Computed values

Q: What does r²SCAN with semicore states give for an O atom (bonded to 3 In and 1 Zn at 2.12 to 2.18 Å) in non-crystalline In–Ga–Zn oxide with [In]:[Ga]:[Zn] = 10:1:1 (no defects, quench #7) (remark: such values missed their lab check; a learned potential made the glass)?
A: The quadrupole coupling C_Q of ¹⁷O is 2.51 MHz.

Task: estimate the ωB97M-V/SMD//B3LYP-D4 with no outer waters result for the aqueous [TaO(C6H4O2)(OH)3]²⁻ ion (octahedral, singlet, ligand bound by 2 phenolic O; ligand, in any protonation state: catecholate).
Answer: HOMO energy -7.307 eV, LUMO energy (may be a diffuse state) 0.963 eV, continuum solvation energy -822.4 kJ/mol and dipole moment (about the center of mass) 10.21 D

Q: What does PBEsol on rescaled r²SCAN geometries give for a suspended (111)-oriented film, 3.07 nm in thickness, of cubic ScAl3 (No. 221) (13 atomic layers thick, top surface covered by an ordered oxygen overlayer at 3.5 atoms nm⁻², T = 300 K, current ∥ [1-21]) (remark: not checked against measurements)?
A: The ballistic conductance per width (Fermi level shifted by -0.2 eV) is 15.5 G₀/nm, the ballistic conductance per width (Fermi level shifted by -0.1 eV) is 14.7 G₀/nm, the ballistic conductance per width (Fermi level shifted by +0.1 eV) is 14.1 G₀/nm and the ballistic conductance per width (Fermi level shifted by +0.2 eV) is 14.3 G₀/nm.

Q: What does r²SCAN give for the C-O pair (C off-centre on a vacant Ni site and O off-centre on a vacant Ni site) in NiSi (Pnma) (MnP type structure, 96-site supercell, 2.54 Å apart, on lattice sites 2.65 Å apart, sharing 1 host neighbour, C beside 4 Si, O beside 3 Si)?
A: The shortest O-Si distance is 1.77 Å and the displacement of O off the lattice site is 1.45 Å.